First-principles data

Crystal	Space group	Case	Theory	Remark	Result	experiment
Ag3AsSe4	P-43m	-	SevenNet-0 (machine-learned potential)	-	modulus of rigidity (Hill average) 3.93 GPa; E_VRH 11.43 GPa; elastic modulus C11 46.33 GPa; elastic modulus C12 41.54 GPa; elastic modulus C44 5.47 GPa; Poisson's ratio ν_H in the Hill approximation 0.456	-
MoTaGe2Si2	C2/m	-	SOGGA	-	E_f -0.46 eV per atom	-
NbCrSr2O6	C2/m	external pressure of 6 GPa	HSE06	not the ground state	a-axis length 9.527 Å; unit cell dimension b 5.498 Å; c-axis lattice parameter 5.523 Å; density 5.861 g cm⁻³; ⟨d_NN⟩ 2.072 Å; minimum distance from O to its nearest neighbors 1.953 Å	-
TaTi2YO8	I-4m2	-	PBEsol	-	E_f -3.09 eV per atom	-
SrNi2Cu3	P6/mmm	-	PET-OMat-S (machine-learned potential)	-	mean atomic volume 15.2 Å³/atom	-
Li2RbKS2	P4mm	-	r2SCAN	-	density 2.482 g cm⁻³; ⟨d_NN⟩ 2.769 Å; a-axis length 4.357 Å; c-axis lattice parameter 7.141 Å; average distance from the Rb site to its 14 nearest neighbors 3.498 Å	-
Li2ZnGeSe4	I-42m	-	r2SCAN	-	a-axis length 5.561 Å; c-axis lattice parameter 11.90 Å; density 4.220 g cm⁻³; ⟨d_NN⟩ 2.420 Å	Li2ZnGeSe4 (monoclinic, Pc): density 4.193 g/cm³ (calculated from X-ray cell)
Mo6Ta2TiZr	Amm2	-	HISS	doubtful: it includes the strain energy of another functional's geometry	mixing energy relative to TiTaMo3 and ZrTaMo3 in the Fmm2 structure 4.024 meV/atom	-
VW3	Fm-3m	-	HISS	-	D(E) averaged from about 0.2 eV below to about 0.2 eV above E_F 0.302 states/eV per atom; mean Fermi speed 8.521 10⁵ m/s	-
K2InLiTeSe	I212121	-	PBEsol	-	E_f -0.76 eV per atom	-
Ru2TiGe	P4/mmm	-	WC+SOC	-	calculated energy gap 0.00 eV	-
Hg5CdSe3Te3	P3m1	-	PET-OMAD-S (machine-learned potential)	-	E_f -0.19 eV per atom	-